Computed values

* trigonal Cu9Co2Sb (P-3m1): TM (remark: not the ground state; doubtful: it includes the strain energy of another functional's geometry) Cu3Sb–Cu3Co mixing energy (Pm-3m endmembers as reference) 20.42 meV atom⁻¹
* hexagonal BaSr (P63/mmc), N(i)× center, 36-atom cell, Ba-rich growth conditions: DFT-LDA (remark: doubtful: it includes the strain energy of another functional's geometry) formation energy -2.64 eV
* tetragonal Co3RuNi2Ga6 (I4mm): DFT (PBEsol) (remark: doubtful: the cell and its end members may not have kept one structure) Co2NiGa3–Ru2NiGa3 mixing energy (P4/mmm endmembers as reference) 0.926 meV atom⁻¹
* In4BiP3 (Imma): hybrid DFT (HSE06) (remark: doubtful: it includes the strain energy of another functional's geometry) InBi–InP mixing energy (P42/mnm endmembers as reference) 65.15 meV atom⁻¹
* monoclinic gallium monosulfide (GaS) (C2/m), 2D sheet, 1L: HSE06+D3(BJ) calculated smallest direct gap 3.382 eV, hole eff. mass (directional harmonic avg.) 1.162 m_0 [measured: bulk GaS (P63/mmc): smallest direct gap 2.8 eV (298 K, approximate one-photon absorption edge)]
* orthorhombic ScTeI (Pmmn): HSE06+D3 mean atomic volume 34.7 Å^3/atom
* orthorhombic LiH2SeI (Pmma), v(H)× center, 40-atom host supercell: DFT (PBEsol) calculated max. energy gap near E_F 2.257 eV, calculated electronic gap between occupied and empty levels 0.306 eV
* Ta2Rh (I4/mcm), (101) surface, 11.9 Å film: PET-OMAD-S (machine-learned potential) surface formation energy 2.46 J/m2
* PuNiC2 (Amm2), (010) surface, 4.5 Å film: HSE03 E_vac − E_F 3.65 eV
* tetragonal ScPd2Ni (P4/mmm), v(Pd)× center, 32-atom cell, μ_i = μ_i(pure element): hybrid DFT (HSE06) (remark: doubtful: it includes the strain energy of another functional's geometry) formation energy 0.72 eV
* tetragonal In5Al2As7 (I-4m2), Zn(In) center (site 1 of 3), substitution level 1/10: PET-OMat-S (machine-learned potential) substitution energy 0.36 eV
* tetragonal Hf4NiSn (P4/mcc): rev-vdW-DF2 near-Fermi-level density of states (DOS, window half-width ≈ 0.4 eV) 1.076 states/eV per atom